Simulation summary

We ran r²SCAN on Ni on Al's site in InAl3P4 (P-43m) (an ordered alloy) and found that its Ni local moment for q = -1 (PAW sphere) is 1.22 μB and its Ni local moment for q = -2 (PAW sphere) is 0.72 μB. We ran r²SCAN on Ni_i in rhombohedral YOF (remark: a lower state may be missing) and found that its Ni local moment for q = +3 (PAW sphere) is 0.82 μB, its Ni local moment for q = +2 (PAW sphere) is 1.50 μB and its Ni local moment for q = +1 (PAW sphere) is 0.90 μB.